DFT results

Within r2SCAN+rVV10, CdZn4Te4Se (Imm2) is found to have a Zn–Se nearest-neighbor distance of 2.45 angstrom, a Zn–Te nearest-neighbor distance of 2.63 angstrom and a Cd–Se nearest-neighbor distance of 2.65 angstrom.